Computed values

Crystal & System & Method & Magnetization M [μB/atom] \\
\hline
palladium & (311)-oriented film, approximately 10 Å thick, with Fe on the outermost Pd sites & LDA & 0.96 \\